Simulation summary

Task: estimate the r²SCAN result for FeAl in P4/mmm, #123.
Answer: electrons per atom (filled shells, Fe 3d) 6.9, band centre from the Fermi level (filled shells, Fe 3d) -2.47 eV, electrons per atom (filled shells, Al 3p) 2.4 and band centre from the Fermi level (filled shells, Al 3p) -4.08 eV

Q: What does r²SCAN give for Ti<sub>2</sub>FeIr<sub>9</sub> in P4/mmm, #123?
A: The electrons per atom (filled shells, Ti 3d) is 2.8, the band centre from the Fermi level (filled shells, Ti 3d) is -2.71 eV, the electrons per atom (filled shells, Fe 3d) is 6.5, the band centre from the Fermi level (filled shells, Fe 3d) is -3.61 eV, the electrons per atom (filled shells, Ir 5d) is 7.9 and the band centre from the Fermi level (filled shells, Ir 5d) is -3.41 eV.

Q: What does r²SCAN give for TiFe<sub>2</sub>Ni in P4/mmm, #123?
A: The electrons per atom (filled shells, Ti 3d) is 3.0, the band centre from the Fermi level (filled shells, Ti 3d) is -2.44 eV, the electrons per atom (filled shells, Fe 3d) is 6.8, the band centre from the Fermi level (filled shells, Fe 3d) is -2.56 eV, the electrons per atom (filled shells, Ni 3d) is 8.8 and the band centre from the Fermi level (filled shells, Ni 3d) is -2.35 eV.

Q: What does r²SCAN give for YPd in Cmcm?
A: The electrons per atom (filled shells, Y 4d) is 1.9, the band centre from the Fermi level (filled shells, Y 4d) is -2.23 eV, the electrons per atom (filled shells, Pd 4d) is 9.3 and the band centre from the Fermi level (filled shells, Pd 4d) is -3.41 eV.

Q: What does r2SCAN+rVV10 give for CsAg2TiCl8 in P-1?
A: The electrons per atom (filled shells, Cs 5p) is 6.0, the band centre from the valence band top (filled shells, Cs 5p) is -6.91 eV, the electrons per atom (filled shells, Ag 4d) is 9.7, the band centre from the valence band top (filled shells, Ag 4d) is -2.84 eV, the electrons per atom (filled shells, Ti 3d) is 2.4 and the electrons per atom (filled shells, Cl 3p) is 5.5.

Q: What does r2SCAN+rVV10 give for CuH8C10O4F6 in P-1?
A: The electrons per atom (filled shells, Cu 3d) is 9.2, the band centre from the valence band top (filled shells, Cu 3d) is -2.35 eV, the electrons per atom (filled shells, H 1s) is 0.6, the band centre from the valence band top (filled shells, H 1s) is -5.26 eV, the electrons per atom (filled shells, C 2p) is 2.3 and the band centre from the valence band top (filled shells, C 2p) is -5.63 eV.

Q: What does r²SCAN give for Mg2RhAl in P4mm?
A: The electrons per atom (filled shells, Rh 4d) is 8.7, the band centre from the Fermi level (filled shells, Rh 4d) is -2.91 eV, the electrons per atom (filled shells, Al 3p) is 2.6 and the band centre from the Fermi level (filled shells, Al 3p) is -3.58 eV.

Task: estimate the r2SCAN+U+rVV10 result for RbCrSn<sub>2</sub>Cl<sub>8</sub> in P-1, #2.
Answer: electrons per atom (filled shells, Sn 5p) 1.4, electrons per atom (filled shells, Cl 3p) 5.5 and band centre from the valence band top (filled shells, Cl 3p) -2.54 eV